First-principles data

bare W(110) slab, reaction [C5H14NSi]* + TaCl5 → Cl* + [C5H14NSi]TaCl4* at a full inhibitor layer of (dimethylamino)trimethylsilane (bound by SiMe3(NMe2) → SiC5H14N* + ½ H2; 2.0 per nm²), A = 1.48 nm² per cell by r2SCAN+rVV10 (remark: an unconfirmed saddle; its electronic state is in doubt) -> Bader net atomic charge of the reacting W at the saddle point 0.07 e, Bader net atomic charge of the reacting N at the saddle point -1.45 e, Bader net atomic charge of the reacting Ta at the saddle point 2.24 e, Bader net atomic charge of the reacting Cl at the saddle point -0.71 e
amorphous WO3 slab with a surface OH density of 4.1 per nm², modeling the native oxide on tungsten, reaction MoO2Br2 → MoO2Br* + Br*, A = 1.46 nm² per cell by r2SCAN+rVV10 (remark: a structure isn't fully relaxed; one patch of a glass that a learned potential made; the saddle may be that of another motion) -> Bader net atomic charge of the reacting W at the saddle point 2.97 e, Bader net atomic charge of the reacting O at the saddle point -1.11 e, Bader net atomic charge of the reacting Mo at the saddle point 2.53 e, Bader net atomic charge of the reacting Br at the saddle point -0.49 e